DFT results

r²SCAN+rVV10//rev-vdW-DF2 predicts that the reaction Ni(CH2CHCH2)(Cp)* → Ni(CH2CHCH)(Cp)* + H* on Ni-terminated δ-Ni2Si(100) (axes b < a < c) precovered with 5.7 CH3 per nm² (A = 1.05 nm²) (remark: the same calculation in rev-vdW-DF2 missed its lab check on clean surfaces' barriers; the layer rearranges into a higher form than its reference, and a lower one may exist) has an activation barrier from the adsorbed reactant of 1.01 eV and an energy of the transition state relative to the gas-phase reactant of 0.22 eV. r²SCAN+rVV10//rev-vdW-DF2 predicts that the fragmentation of adsorbed SiH3Cl into adsorbed SiH2Cl and one hydrogen adatom on the Si-terminated (111) face of C54 TiSi2 precovered with iodine at an areal density of 5.9 atoms/nm² (A = 1.36 nm²) (remark: the same calculation in rev-vdW-DF2 missed its lab check on clean surfaces' barriers; the layer has a lower arrangement that the search missed; the saddle has no imaginary mode on a rigid slab; the surface itself rearranges; the layer rearranges into a higher form than its reference, and a lower one may exist) has an activation barrier from the adsorbed reactant of 0.44 eV. rev-vdW-DF2 gives the reaction Ni(CH2CHCH2)(Cp)* → Ni(cyclo[CCHCHCHCH])(CH2CHCH2)* + H* on Ni/Si-terminated NiSi(111) precovered with 2.6 Si per nm² (A = 1.16 nm²) (remark: this method missed its lab check on clean surfaces' barriers) an activation barrier from the adsorbed reactant of 1.39 eV and an energy of the transition state relative to the gas-phase reactant of -0.47 eV. RPBE//rev-vdW-DF2 gives the reaction Al(EtCp)(CH3)2* → Al(CH3)2* + (EtCp)* on Al/Ru-terminated RuAl(110) (remark: an adsorbate's ring lies on the surface, and has nearly left its metal; further bonds break past the saddle; the top lies below the separated reactants or products) an activation barrier from the adsorbed reactant of -0.02 eV. optB88-vdW//rev-vdW-DF2 gives HCOOH* dissociation into HCOO* + H* on the Ru(0001) surface at an acac coverage of 2.5 nm⁻² (1.59 nm² cell, acac: acetylacetonate) (remark: the same calculation in rev-vdW-DF2 missed its lab check on clean surfaces' barriers) an activation barrier from the adsorbed reactant of 0.30 eV and a reverse activation barrier from the separately adsorbed products of 1.66 eV. optB88-vdW//rev-vdW-DF2 predicts that the reaction Ir(C2H4)(Cp)* → Ir(Cp)* + C2H4* on Ir(100) (remark: the same calculation in rev-vdW-DF2 missed its lab check; an adsorbate's ring lies on the surface, and has nearly left its metal; close to its periodic image, so may depend on the cell's size) has an activation barrier from the adsorbed reactant of 1.07 eV. optB88-vdW//rev-vdW-DF2 gives CHCC* → CCC* + H* on Al/Cu-terminated θ-CuAl2(101) (remark: the same calculation in rev-vdW-DF2 missed its lab check; the surface itself rearranges) an activation barrier from the adsorbed reactant of 1.66 eV. rev-vdW-DF2 gives HfH(NH2)* → Hf(NH2)* + H* on Hf/N-terminated HfN(100) (remark: this method missed its lab check) an activation barrier from the adsorbed reactant of 1.29 eV. r²SCAN+rVV10//rev-vdW-DF2 gives *CHCCHCCHO → *CHCCHCCH + *O over Rh(100) (remark: the same calculation in rev-vdW-DF2 missed its lab check) an activation barrier from the adsorbed reactant of 1.23 eV. rev-vdW-DF2 gives the reaction Mo(CH2CHCH2)Cp(CO)2* → MoCp(CO)2* + CH2CHCH2* on Mo(321) (remark: this method missed its lab check; an adsorbate's ring lies on the surface, and has nearly left its metal; DFT didn't follow the whole path) an activation barrier from the adsorbed reactant of 0.64 eV. r²SCAN+rVV10//rev-vdW-DF2 gives the reaction SiH3N(CH3)2* → N(CH3)2* + SiH3* on Si-terminated CoSi2(111) precovered with 3.6 CO per nm² (1.12 nm² cell) (remark: the same calculation in rev-vdW-DF2 missed its lab check on clean surfaces' barriers; a lower path may have been missed) an activation barrier from the adsorbed reactant of 0.67 eV. rev-vdW-DF2 predicts that the reaction CHNH* → CNH* + H* on Al-terminated D023-ZrAl3(110) (remark: this method missed its lab check; a much lower path may exist) has an activation barrier from the adsorbed reactant of 1.44 eV.